Calculated properties

HSE06 run on PdNiSb (110) surface [F-43m], thickness t = 10.4 Å finished: electronic density of states near the Fermi level (within about 0.2 eV) = 0.455 states/eV per atom